DFT results

corundum alumina, diffusion of interstitial In, charge state +3; hybrid DFT (HSE06); migration barrier for 3D diffusion 3.27 eV
Si2N2O, Fe migration by the interstitial mechanism, orthorhombic, charge 0, unpaired electrons: 2; RPA+ on HSE06's orbitals (remark: this method missed its lab check); ΔEm ([0 0 1] direction) 0.48 eV